Q: What does LAK on r2SCAN geometries give for an O atom (bonded to 3 In and 1 Zn at 2.10 to 2.18 Å) in amorphous InGaZnO4 of low density (5.53 g/cm³) (defect-free, quenched sample 3) (remark: such values missed their lab check; a learned potential made the glass; the sign means little, as η is near 1)?
A: The ¹⁷O NMR quadrupolar coupling parameter C_Q is -2.92 MHz.